Simulation summary

Within HSE06 hybrid DFT, RhSn12Ge3O31F in No. 42 is found to have a net spin moment of 0.0 μB per atom.
Within r2SCAN meta-GGA, CaAl2S4 in No. 164 is found to have a net spin moment of 0.0 μB per atom.
Eu4Hf13N21 in No. 12 was studied in DFT (PBEsol), where its V/N equals 13 A^3/atom.
Within r2SCAN meta-GGA, a (110)-oriented Ti2Ni3Sb3 surface in No. 44 (no spin) is found to have a specific surface energy of 1.4 J/m^2.